Computed values

* theta-Al₂O₃, interstitial W (Wᵢ) diffusion, path: the lowest for long-range travel along one line, charge +2: DFT-r2SCAN (remark: a rival form or path lies close; the supercell may bias an open shell's anisotropy; not checked against measurements) lowest principal value of the saddle's elastic dipole less the ground state's orientation average (positive if it expands the crystal) -12.7 eV, middle principal value of the saddle's elastic dipole less the ground state's orientation average (positive if it expands the crystal) -8.8 eV, highest principal value of the saddle's elastic dipole less the ground state's orientation average (positive if it expands the crystal) 9.8 eV